Relaxed structures from a DFT study of interstitial H near the interface of pseudomorphic Si on Si0.75Ge0.25(001)

They can include metastable forms and reference structures, such as a clean host or a free molecule. Learned potentials proposed many of the starting structures, and made any amorphous part.

A periodic cell (Ge30HSi210, charge -1), relaxed in r2SCAN:
241
Lattice="12.287 0 0 0 12.287 0 0 0 32.6992" pbc="T T T"
Si 7.985 0.602 0.689
Si 11.668 1.87 0.694
Si 3.063 3.06 0.712
Si 6.739 4.325 0.691
Ge 10.437 5.525 0.715
Si 1.844 6.746 0.709
Si 5.518 7.998 0.708
Ge 9.203 9.218 0.714
Ge 0.631 10.404 0.691
Si 4.306 11.671 0.716
Si 6.16 6.164 2.048
Ge 0.012 0.025 2.08
Si 3.691 1.226 2.072
Ge 7.375 2.465 2.075
Si 11.068 3.667 2.097
Si 2.427 4.896 2.054
Si 9.839 7.376 2.112
Si 1.24 8.559 2.1
Si 4.901 9.828 2.08
Si 8.55 11.079 2.08
Si 5.518 1.813 3.444
Si 0.606 4.314 3.443
Ge 4.286 5.547 3.422
Si 7.983 6.772 3.421
Si 3.067 9.22 3.45
Si 6.732 10.448 3.446
Si 1.879 0.615 3.451
Si 9.246 3.058 3.459
Si 11.686 7.968 3.459
Ge 10.402 11.675 3.48
Si 6.143 0.003 4.815
Ge 1.221 2.457 4.843
Ge 8.611 4.923 4.828
Si 0.004 6.134 4.831
Si 3.645 7.387 4.816
Si 7.363 8.596 4.766
Si 11.074 9.8 4.804
Si 2.488 11.075 4.8
Si 9.81 1.255 4.867
Ge 4.914 3.659 4.851
Si 7.961 0.646 6.189
Si 11.642 1.843 6.235
Si 3.058 3.077 6.249
Si 6.769 4.292 6.228
Si 10.478 5.516 6.217
Si 1.839 6.745 6.191
Ge 5.53 7.958 6.171
Ge 9.22 9.165 6.169
Ge 0.625 10.462 6.189
Si 4.3 11.722 6.168
Si 1.221 8.578 7.542
Si -0.001 0.028 7.599
Si 3.689 1.237 7.576
Si 7.371 2.462 7.577
Si 11.061 3.685 7.594
Si 2.453 4.922 7.58
Si 6.138 6.109 7.58
Si 9.814 7.317 7.575
Ge 4.927 9.876 7.558
Ge 8.617 11.078 7.571
Si 1.85 0.635 8.938
Si 5.527 1.872 8.928
Si 9.212 3.059 8.943
Si 0.62 4.306 8.948
Si 4.303 5.497 8.935
Si 7.979 6.711 8.921
Ge 3.035 9.228 8.95
Si 6.773 10.451 8.949
Ge 11.664 7.988 8.951
Si 10.472 11.682 8.97
Ge 6.173 0.027 10.314
Si 9.822 1.223 10.306
Si 1.264 2.476 10.298
Si 4.915 3.682 10.319
Si 8.57 4.89 10.291
Si 0.027 6.132 10.324
Ge 3.695 7.336 10.348
Ge 7.384 8.583 10.314
Si 11.056 9.852 10.349
Si 2.402 11.089 10.313
Si 8.023 0.635 11.715
Ge 11.697 1.812 11.674
Si 3.075 3.088 11.684
Si 6.756 4.297 11.68
Ge 10.419 5.559 11.666
Si 1.827 6.736 11.722
Si 5.553 7.947 11.724
Si 9.224 9.243 11.707
Si 0.615 10.438 11.699
Ge 4.262 11.687 11.692
Si 7.394 2.479 13.047
Si 1.251 8.603 13.047
Si 3.649 1.259 13.062
Ge 11.058 3.69 13.096
Si 2.471 4.911 13.071
Si 6.162 6.119 13.076
Si 9.792 7.405 13.062
Ge 4.929 9.803 13.103
Si 8.607 11.072 13.069
Si 0.011 12.247 13.083
Si 1.851 0.586 14.421
Ge 5.529 1.85 14.434
Si 0.65 4.298 14.432
Si 4.313 5.528 14.43
Si 7.986 6.765 14.443
Ge 11.663 8.018 14.425
Si 10.446 11.66 14.425
Si 9.179 3.106 14.452
Si 3.052 9.19 14.462
Si 6.798 10.449 14.464
Ge 9.809 1.23 15.805
Ge 1.24 2.441 15.818
Si 4.921 3.717 15.822
Si 8.607 4.941 15.821
Ge 0.008 6.121 15.832
Si 3.707 7.358 15.801
Si 7.399 8.604 15.816
Si 11.036 9.86 15.824
Si 2.46 11.054 15.792
Si 6.142 12.266 15.818
Si 0.613 10.461 17.139
Si 7.952 0.6 17.189
Si 11.662 1.843 17.202
Si 3.105 3.084 17.189
Si 6.763 4.321 17.169
Si 10.415 5.554 17.217
Si 1.886 6.758 17.17
Si 5.545 7.993 17.157
Si 9.233 9.186 17.198
Si 4.298 11.659 17.16
Si 3.695 1.222 18.519
Si 7.364 2.465 18.522
Si 11.042 3.69 18.529
Si 2.462 4.917 18.54
Si 6.157 6.159 18.53
Si 1.272 8.623 18.46
Si 4.922 9.827 18.524
Si 8.598 11.048 18.52
Si -0.001 12.281 18.532
Si 9.945 7.414 18.615
Si 1.851 0.606 19.876
Si 5.529 1.841 19.879
Si 9.202 3.082 19.883
Si 0.607 4.275 19.875
Si 4.311 5.533 19.881
Si 8.019 6.781 19.854
Si 3.069 9.213 19.863
Si 6.762 10.441 19.873
Si 10.423 11.69 19.874
Si 11.935 8.074 20.067
H 0.944 8.507 21.049
Si 9.82 1.241 21.229
Si 1.229 2.443 21.225
Si 4.908 3.683 21.229
Si 8.581 4.929 21.221
Si 3.668 7.369 21.222
Si 7.359 8.594 21.224
Si 2.45 11.046 21.221
Si 6.142 12.282 21.227
Si 12.281 6.075 21.252
Si 11.012 9.882 21.252
Si 7.982 0.611 22.581
Si 11.668 1.841 22.582
Si 3.065 3.071 22.582
Si 6.75 4.3 22.577
Si 10.424 5.509 22.581
Si 1.827 6.754 22.571
Si 5.515 7.979 22.57
Si 9.186 9.223 22.583
Si 0.601 10.439 22.569
Si 4.291 11.67 22.572
Si 3.679 1.226 23.927
Si 7.368 2.456 23.93
Si 11.05 3.68 23.937
Si 2.458 4.92 23.931
Si 6.135 6.142 23.929
Si 9.826 7.372 23.922
Si 1.215 8.598 23.92
Si 4.905 9.825 23.924
Si 8.589 11.059 23.943
Si 0.003 12.285 23.931
Si 1.835 0.623 25.285
Si 5.522 1.841 25.279
Si 9.21 3.062 25.287
Si 0.614 4.3 25.28
Si 4.298 5.522 25.285
Si 7.985 6.755 25.275
Si 11.668 7.986 25.28
Si 3.057 9.214 25.274
Si 6.743 10.443 25.285
Si 10.442 11.675 25.282
Si 6.131 -0.001 26.636
Si 9.822 1.223 26.642
Si 1.225 2.463 26.638
Si 4.913 3.683 26.635
Si 8.594 4.91 26.632
Si 12.28 6.142 26.631
Si 3.68 7.372 26.625
Si 7.368 8.597 26.629
Si 11.052 9.829 26.631
Si 2.451 11.061 26.628
Si 7.975 0.61 27.988
Si 11.669 1.844 27.989
Si 3.07 3.075 27.988
Si 6.753 4.294 27.988
Si 10.437 5.523 27.983
Si 1.839 6.759 27.98
Si 5.524 7.981 27.976
Si 9.209 9.215 27.983
Si 0.611 10.444 27.98
Si 4.289 11.674 27.987
Si 0 -0.001 29.335
Si 3.68 1.232 29.342
Si 7.363 2.452 29.343
Si 11.053 3.686 29.344
Si 2.456 4.92 29.335
Si 6.131 6.139 29.333
Si 9.82 7.367 29.33
Si 1.228 8.603 29.332
Si 4.913 9.824 29.328
Si 8.594 11.057 29.339
Si 1.839 0.614 30.693
Si 5.52 1.843 30.7
Si 9.206 3.066 30.692
Si 0.618 4.304 30.688
Si 4.292 5.531 30.696
Si 7.972 6.757 30.68
Si 11.667 7.981 30.674
Si 3.077 9.209 30.685
Si 6.748 10.443 30.686
Si 10.443 11.678 30.683
Si 9.83 1.227 32.049
Si 1.227 2.46 32.044
Si 8.571 4.91 32.027
Si 0.016 6.154 32.034
Si 7.339 8.592 32.032
Si 11.052 9.824 32.01
Si 2.492 11.061 32.029
Si 6.139 12.282 32.048
Si 4.899 3.687 32.053
Si 3.681 7.372 32.056

A periodic cell (Ge30HSi210, charge -1), relaxed in r2SCAN:
241
Lattice="12.287 0 0 0 12.287 0 0 0 32.6992" pbc="T T T"
Si 7.988 0.602 0.687
Si 11.671 1.869 0.691
Si 3.067 3.06 0.71
Si 6.744 4.326 0.69
Ge 10.442 5.524 0.712
Si 1.848 6.746 0.706
Si 5.521 7.997 0.705
Ge 9.207 9.218 0.712
Ge 0.635 10.404 0.688
Si 4.308 11.671 0.714
Si 6.163 6.164 2.046
Ge 0.014 0.024 2.077
Si 3.693 1.225 2.071
Ge 7.378 2.463 2.073
Si 11.071 3.665 2.095
Si 2.43 4.895 2.051
Si 9.842 7.375 2.109
Si 1.243 8.558 2.097
Si 4.903 9.827 2.077
Si 8.553 11.077 2.078
Si 1.881 0.613 3.449
Si 5.521 1.811 3.442
Si 0.609 4.313 3.44
Ge 4.289 5.545 3.42
Si 7.986 6.771 3.419
Si 3.069 9.218 3.447
Si 6.734 10.446 3.443
Si 9.248 3.056 3.457
Si 11.689 7.966 3.456
Ge 10.404 11.673 3.477
Si 6.146 0 4.812
Ge 1.222 2.455 4.841
Ge 4.916 3.657 4.848
Ge 8.613 4.921 4.826
Si 0.006 6.132 4.828
Si 3.647 7.384 4.814
Si 7.365 8.593 4.764
Si 11.076 9.798 4.801
Si 2.49 11.073 4.797
Si 9.812 1.253 4.865
Si 7.963 0.643 6.186
Si 11.643 1.84 6.233
Si 3.06 3.074 6.247
Si 6.77 4.288 6.226
Si 10.48 5.513 6.215
Si 1.841 6.742 6.188
Ge 5.532 7.954 6.169
Ge 9.222 9.162 6.167
Ge 0.627 10.459 6.186
Si 4.302 11.719 6.165
Si 1.222 8.574 7.538
Si 0 0.025 7.596
Si 3.691 1.233 7.574
Si 7.373 2.459 7.575
Si 11.062 3.681 7.592
Si 2.454 4.918 7.578
Si 6.139 6.105 7.579
Si 9.815 7.313 7.573
Ge 4.928 9.872 7.555
Ge 8.618 11.075 7.569
Si 1.851 0.631 8.934
Si 5.529 1.867 8.926
Si 9.213 3.055 8.942
Si 0.621 4.301 8.946
Si 4.303 5.491 8.934
Si 7.98 6.707 8.919
Ge 11.665 7.984 8.948
Ge 3.036 9.224 8.946
Si 6.774 10.447 8.946
Si 10.473 11.679 8.968
Ge 6.174 0.022 10.312
Si 9.824 1.219 10.303
Si 1.266 2.47 10.295
Si 4.914 3.674 10.318
Si 8.569 4.886 10.29
Si 0.028 6.127 10.321
Ge 3.694 7.331 10.344
Ge 7.384 8.578 10.312
Si 11.057 9.848 10.346
Si 2.401 11.083 10.31
Si 8.026 0.628 11.712
Ge 11.7 1.807 11.671
Si 3.075 3.078 11.686
Si 6.753 4.291 11.678
Ge 10.42 5.553 11.663
Si 1.828 6.73 11.72
Si 5.551 7.942 11.72
Si 9.225 9.238 11.704
Si 0.615 10.432 11.696
Ge 4.261 11.681 11.688
Si 7.393 2.471 13.042
Si 1.251 8.597 13.044
Si 3.647 1.247 13.065
Ge 11.062 3.685 13.093
Si 2.472 4.904 13.069
Si 6.154 6.113 13.074
Si 9.792 7.399 13.058
Ge 4.924 9.797 13.098
Si 8.61 11.065 13.067
Si 0.013 12.241 13.081
Si 1.848 0.573 14.427
Ge 5.531 1.844 14.431
Si 9.183 3.091 14.442
Si 0.655 4.29 14.433
Si 4.306 5.523 14.435
Si 7.982 6.758 14.433
Ge 11.664 8.011 14.422
Si 10.451 11.652 14.423
Si 3.049 9.184 14.462
Si 6.793 10.449 14.454
Ge 9.811 1.22 15.805
Ge 1.244 2.433 15.82
Si 4.918 3.709 15.821
Si 8.599 4.924 15.801
Ge 0.02 6.119 15.831
Si 3.695 7.356 15.807
Si 7.379 8.597 15.797
Si 11.049 9.854 15.825
Si 2.457 11.038 15.803
Si 6.145 12.263 15.816
Si 7.956 0.594 17.192
Si 11.665 1.829 17.2
Si 3.106 3.077 17.195
Si 6.767 4.307 17.16
Si 10.42 5.513 17.184
Si 1.882 6.759 17.196
Si 5.537 7.99 17.155
Si 9.21 9.208 17.162
Si 0.618 10.438 17.169
Si 4.3 11.659 17.156
Si 3.697 1.214 18.524
Si 7.365 2.456 18.523
Si 11.047 3.672 18.53
Si 2.467 4.91 18.548
Si 6.151 6.144 18.512
Si 9.834 7.377 18.521
Si 1.24 8.597 18.532
Si 4.91 9.827 18.516
Si 8.6 11.043 18.532
Si 0.006 12.273 18.538
Si 1.855 0.602 19.886
Si 5.532 1.831 19.884
Si 9.206 3.062 19.883
Si 0.606 4.273 19.877
Si 4.33 5.511 19.879
Si 7.989 6.758 19.869
Si 11.685 7.972 19.879
Si 3.079 9.201 19.885
Si 6.757 10.43 19.874
Si 10.446 11.657 19.885
Si 9.831 1.22 21.231
Si 1.236 2.446 21.233
Si 4.906 3.667 21.237
Si 8.582 4.909 21.228
Si 12.235 6.099 21.204
Si 3.759 7.366 21.205
Si 7.387 8.598 21.232
Si 11.075 9.816 21.233
Si 2.467 11.043 21.235
Si 6.15 12.273 21.23
H 1.328 8.316 21.398
Si 1.759 7.015 22.383
Si 7.989 0.607 22.582
Si 11.67 1.85 22.581
Si 3.054 3.106 22.599
Si 6.746 4.293 22.581
Si 10.422 5.51 22.58
Si 5.559 7.977 22.585
Si 9.227 9.217 22.578
Si 0.623 10.439 22.588
Si 4.302 11.676 22.582
Si 2.418 5.028 23.837
Si 12.286 0.007 23.923
Si 3.68 1.242 23.92
Si 7.373 2.453 23.931
Si 11.062 3.688 23.938
Si 6.14 6.134 23.942
Si 9.834 7.369 23.93
Si 4.914 9.824 23.928
Si 8.605 11.054 23.936
Si 1.217 8.638 23.989
Si 0.645 4.319 25.249
Si 4.263 5.523 25.248
Si 1.84 0.625 25.277
Si 5.522 1.847 25.277
Si 9.218 3.065 25.284
Si 7.99 6.751 25.282
Si 11.667 7.985 25.305
Si 3.077 9.222 25.303
Si 6.755 10.441 25.28
Si 10.448 11.676 25.284
Si 6.139 0.002 26.629
Si 9.829 1.226 26.64
Si 1.227 2.476 26.619
Si 4.907 3.7 26.616
Si 8.601 4.907 26.636
Si 0.001 6.131 26.631
Si 3.691 7.362 26.625
Si 7.373 8.597 26.631
Si 11.05 9.833 26.64
Si 2.462 11.074 26.634
Si 7.98 0.614 27.985
Si 11.68 1.848 27.98
Si 3.073 3.078 27.975
Si 6.75 4.296 27.979
Si 10.445 5.519 27.984
Si 1.845 6.76 27.977
Si 5.529 7.979 27.977
Si 9.209 9.219 27.989
Si 0.617 10.447 27.98
Si 4.299 11.682 27.989
Si 0.005 0.003 29.331
Si 3.687 1.24 29.338
Si 7.364 2.456 29.337
Si 11.058 3.683 29.344
Si 2.46 4.919 29.33
Si 6.138 6.138 29.332
Si 9.825 7.366 29.329
Si 1.233 8.603 29.33
Si 4.917 9.825 29.324
Si 8.595 11.061 29.341
Si 1.846 0.616 30.688
Si 5.525 1.847 30.699
Si 9.209 3.065 30.688
Si 0.623 4.303 30.686
Si 4.296 5.531 30.693
Si 7.978 6.756 30.68
Si 11.672 7.981 30.671
Si 3.082 9.21 30.682
Si 6.749 10.444 30.686
Si 10.448 11.68 30.681
Si 9.832 1.227 32.047
Si 1.232 2.46 32.042
Si 8.575 4.91 32.026
Si 0.02 6.153 32.031
Si 7.343 8.592 32.029
Si 11.055 9.825 32.006
Si 2.496 11.062 32.025
Si 6.141 12.284 32.047
Si 4.903 3.689 32.053
Si 3.685 7.372 32.052

A periodic cell (Ge30HSi210, net moment 1 μB), relaxed in r2SCAN:
241
Lattice="12.287 0 0 0 12.287 0 0 0 32.6992" pbc="T T T"
Si 7.991 0.605 0.692
Si 11.674 1.871 0.697
Si 3.069 3.062 0.714
Si 6.745 4.328 0.694
Ge 10.443 5.527 0.718
Si 1.85 6.748 0.712
Si 5.524 8 0.709
Ge 9.209 9.22 0.717
Ge 0.637 10.406 0.694
Si 4.311 11.674 0.718
Si 6.164 6.166 2.05
Ge 0.015 0.026 2.082
Si 3.695 1.228 2.074
Ge 7.379 2.466 2.077
Si 11.072 3.668 2.099
Si 2.431 4.897 2.055
Si 9.843 7.378 2.114
Si 1.244 8.56 2.102
Si 4.905 9.83 2.081
Si 8.554 11.081 2.082
Si 5.521 1.814 3.446
Si 0.61 4.316 3.444
Ge 4.29 5.549 3.423
Si 7.986 6.774 3.423
Si 6.735 10.45 3.446
Si 1.882 0.616 3.452
Si 9.249 3.059 3.461
Si 11.69 7.969 3.46
Si 3.07 9.221 3.451
Ge 10.405 11.676 3.481
Si 6.145 0.003 4.815
Ge 1.222 2.458 4.843
Ge 8.612 4.923 4.828
Si 0.005 6.135 4.831
Si 3.647 7.387 4.816
Si 7.364 8.596 4.767
Si 11.075 9.8 4.804
Si 2.49 11.076 4.8
Si 9.811 1.256 4.868
Ge 4.915 3.66 4.851
Si 7.961 0.647 6.188
Si 11.642 1.843 6.235
Si 3.059 3.078 6.248
Si 6.769 4.292 6.228
Si 10.478 5.516 6.216
Si 1.84 6.745 6.19
Ge 5.531 7.958 6.171
Ge 9.22 9.166 6.169
Ge 0.626 10.463 6.188
Si 4.301 11.722 6.167
Si 1.22 8.577 7.539
Si 12.285 0.028 7.597
Si 3.689 1.236 7.575
Si 7.37 2.462 7.576
Si 11.059 3.685 7.594
Si 2.451 4.922 7.579
Si 6.137 6.109 7.58
Si 9.812 7.316 7.574
Ge 4.926 9.875 7.556
Ge 8.616 11.078 7.57
Si 1.848 0.635 8.935
Si 5.526 1.871 8.926
Si 9.209 3.06 8.943
Si 0.618 4.305 8.947
Si 4.301 5.496 8.934
Si 7.977 6.71 8.92
Ge 11.662 7.987 8.948
Ge 3.033 9.228 8.945
Si 6.771 10.451 8.947
Si 10.471 11.682 8.968
Ge 6.17 0.025 10.312
Si 9.821 1.223 10.303
Si 1.261 2.475 10.296
Si 4.91 3.679 10.317
Si 8.563 4.889 10.292
Si 0.023 6.131 10.321
Ge 3.691 7.335 10.343
Ge 7.38 8.581 10.312
Si 11.052 9.851 10.345
Si 2.398 11.087 10.309
Si 8.022 0.632 11.71
Ge 11.694 1.814 11.671
Si 3.071 3.084 11.684
Si 6.747 4.295 11.681
Ge 10.414 5.559 11.662
Si 1.823 6.735 11.718
Si 5.546 7.946 11.719
Si 9.219 9.242 11.703
Si 0.61 10.437 11.693
Ge 4.257 11.685 11.687
Si 7.388 2.474 13.041
Si 1.246 8.602 13.041
Si 3.644 1.253 13.06
Ge 11.054 3.692 13.094
Si 2.466 4.909 13.066
Si 6.146 6.119 13.075
Si 9.784 7.404 13.057
Ge 4.918 9.8 13.097
Si 8.603 11.07 13.066
Si 0.007 12.246 13.076
Si 1.843 0.58 14.418
Ge 5.527 1.843 14.428
Si 9.174 3.1 14.444
Si 0.649 4.296 14.429
Si 4.297 5.528 14.436
Si 7.974 6.763 14.434
Ge 11.656 8.018 14.417
Si 10.444 11.66 14.418
Si 3.042 9.187 14.46
Si 6.786 10.453 14.453
Ge 9.804 1.228 15.801
Ge 1.24 2.438 15.811
Si 4.918 3.71 15.812
Si 8.586 4.933 15.806
Ge 0.015 6.128 15.824
Si 3.679 7.359 15.811
Si 7.37 8.602 15.797
Si 11.043 9.863 15.817
Si 2.453 11.048 15.792
Si 6.136 12.262 15.819
Si 7.949 0.601 17.188
Si 11.661 1.84 17.192
Si 3.109 3.073 17.177
Si 6.752 4.314 17.167
Si 10.418 5.518 17.18
Si 1.865 6.759 17.206
Si 5.526 7.988 17.155
Si 9.204 9.221 17.157
Si 0.612 10.461 17.153
Si 4.288 11.656 17.16
Si 3.693 1.218 18.518
Si 7.356 2.461 18.52
Si 11.031 3.675 18.528
Si 2.457 4.892 18.535
Si 6.127 6.149 18.524
Si 9.803 7.376 18.512
Si 1.213 8.621 18.518
Si 4.901 9.819 18.522
Si 8.586 11.051 18.528
Si 12.283 12.286 18.528
Si 11.631 8.037 19.849
Si 1.848 0.603 19.871
Si 5.525 1.839 19.879
Si 9.196 3.068 19.879
Si 0.608 4.239 19.859
Si 4.291 5.528 19.89
Si 7.971 6.764 19.873
Si 3.06 9.207 19.883
Si 6.745 10.438 19.878
Si 10.433 11.68 19.873
H 1.371 6.618 20.177
Si 0.127 6.189 21.14
Si 9.824 1.231 21.23
Si 1.231 2.432 21.235
Si 4.92 3.686 21.231
Si 8.606 4.924 21.221
Si 3.692 7.374 21.25
Si 7.375 8.605 21.233
Si 11.045 9.85 21.236
Si 2.464 11.055 21.23
Si 6.144 12.285 21.23
Si 7.987 0.611 22.583
Si 11.671 1.836 22.582
Si 3.074 3.074 22.581
Si 6.766 4.303 22.582
Si 10.461 5.537 22.559
Si 1.877 6.771 22.64
Si 5.541 7.992 22.585
Si 9.214 9.222 22.586
Si 0.617 10.447 22.579
Si 4.303 11.675 22.583
Si 3.689 1.232 23.934
Si 7.379 2.458 23.931
Si 11.072 3.695 23.919
Si 6.152 6.146 23.933
Si 9.845 7.374 23.921
Si 4.921 9.834 23.936
Si 8.602 11.061 23.941
Si 0.001 12.285 23.938
Si 2.467 4.906 23.954
Si 1.23 8.617 23.954
Si 1.845 0.619 25.286
Si 5.534 1.845 25.284
Si 9.224 3.078 25.276
Si 0.617 4.301 25.291
Si 4.314 5.529 25.291
Si 8 6.754 25.278
Si 11.673 7.991 25.292
Si 3.081 9.226 25.292
Si 6.76 10.447 25.29
Si 10.447 11.674 25.291
Si 6.146 0.003 26.639
Si 9.836 1.236 26.637
Si 1.231 2.459 26.641
Si 4.924 3.684 26.64
Si 8.607 4.913 26.635
Si 0.003 6.146 26.64
Si 3.691 7.375 26.634
Si 7.382 8.599 26.632
Si 11.059 9.832 26.643
Si 2.464 11.067 26.641
Si 7.989 0.619 27.987
Si 11.678 1.847 27.994
Si 3.079 3.076 27.989
Si 6.764 4.298 27.99
Si 10.446 5.527 27.99
Si 1.849 6.762 27.987
Si 5.537 7.984 27.981
Si 9.217 9.218 27.992
Si 0.62 10.447 27.988
Si 4.304 11.679 27.994
Si 0.008 0.002 29.34
Si 3.69 1.236 29.346
Si 7.373 2.456 29.345
Si 11.062 3.689 29.349
Si 2.464 4.92 29.338
Si 6.141 6.142 29.337
Si 9.828 7.37 29.337
Si 1.236 8.605 29.339
Si 4.923 9.827 29.331
Si 8.603 11.064 29.341
Si 1.848 0.617 30.696
Si 5.53 1.847 30.704
Si 9.214 3.069 30.696
Si 0.626 4.306 30.693
Si 4.3 5.532 30.698
Si 7.98 6.759 30.686
Si 11.675 7.983 30.679
Si 3.087 9.211 30.688
Si 6.757 10.448 30.689
Si 10.451 11.681 30.688
Si 1.234 2.461 32.047
Si 8.577 4.913 32.032
Si 0.022 6.155 32.038
Si 7.346 8.596 32.034
Si 11.058 9.826 32.014
Si 2.499 11.063 32.032
Si 9.836 1.23 32.053
Si 4.906 3.69 32.056
Si 3.688 7.373 32.058
Si 6.145 12.286 32.051
